First-principles data

KRbH2F4 in I422 was studied in mBEEF, where its energy of formation equals -2.4 eV/atom.
Within r2SCAN meta-GGA, In3B2As4Sb in R3m is found to have an energy of formation of 0.2 eV/atom.
Within DFT (PBEsol), In4P3As in Pmm2, orthorhombic is found to have an energy of formation of -0.2 eV/atom.
NiPt3Au4 in R-3m, rhombohedral was studied in DFT (PBEsol), where its energy of formation equals 0.1 eV/atom.